First-principles data

At the r²SCAN+rVV10 level, WV3S6Te2 (space group P3m1, trigonal) shows a min. optical phonon freq. at Γ (imag. as negative) of 17.59 1/cm.